First-principles data

Q: What does PBEsol give for InGaP2 (P3m1) (+0.8% biaxial strain in the (0001) plane) (remark: doubtful: the pseudopotential, basis or grid may have caused an error)?
A: The lowest optical phonon at the zone centre (negative if imaginary) is 60.32 cm⁻¹.